DFT results

Compound, Case, Method, Remark, Result
oxygen vacancy (V_O) close to the interface between amorphous La2O3 and amorphous SiO2, "1.6 Å into the amorphous SiO2 from interface 1, at a site bonded to 2 Si", HSE06, one site in one model; a metastable level; a nearby site is lower; a lower state of another sort isn't counted; this method missed its lab check, defect level (+1/0) above E_V of a-La2O3 0.70 eV; (+1/0) charge transition level below the CBM of amorphous La2O3 4.02 eV; defect level (+1/0) above E_V of a-SiO2 2.74 eV; (+1/0) charge transition level below the CBM of amorphous SiO2 4.74 eV
oxygen vacancy (V_O) close to the interface between amorphous La2O3 and amorphous HfO2, "1.3 Å into the amorphous HfO2 from interface 1, at a site bonded to 3 Hf + 1 La", HSE06, one site in one model; the glass itself may hold the carrier; the defect moves or rebonds away from this site; a lower structure may be missing; this method missed its lab check, defect level (+2/0) above E_V of a-La2O3 3.90 eV; (+2/0) charge transition level below the CBM of amorphous La2O3 0.83 eV; defect level (+2/0) above E_V of a-HfO2 4.58 eV; (+2/0) charge transition level below the CBM of amorphous HfO2 0.98 eV